Calculated properties

## gas-phase abstraction reaction of GeCl₄ with GeH₃ to give GeCl₃ and GeH₃Cl
ωB97M-V//ωB97X-D3(BJ) results
remark: this method missed its lab check on activation energies
activation enthalpy ΔH‡ at 298 K for the doublet pathway from isolated reactants: 35.0 kJ/mol

## WH(O)F₃ + SiH₄ → WH₂(O)F₂ + SiH₃F (gas-phase ligand exchange)
ωB97M-V//ωB97X-D3(BJ) (ωB97X-V for some structures) results
remark: not checked against measurements; part of the path wasn't followed, so the barrier may be higher
ΔH‡(298 K) relative to separated reactants on the singlet surface: 68.7 kJ/mol

## ligand-exchange reaction SiHCl₃ + Si(CH₃)₃[N(CH₃)₂] → SiCl₃N(CH₃)₂ + SiH(CH₃)₃ in the gas phase
r2SCAN-D4//ωB97X-D3(BJ) results
remark: not checked against measurements
ΔH‡(298 K) relative to separated reactants on the singlet surface: 94.0 kJ/mol

## gas-phase proton-transfer reaction WHBr₄ + H₂ → WH₂Br₃ + HBr
CCSD(T)//ωB97X-D3(BJ) (ωB97X-V for some structures) results
remark: the same calculation in ωB97M-V missed its lab check on activation energies; strong spin-orbit coupling is left out; its basis overbinds saddles with such heavy atoms, so the barrier is probably too low
activation enthalpy ΔH‡ at 298 K for the doublet pathway from isolated reactants: 80.7 kJ/mol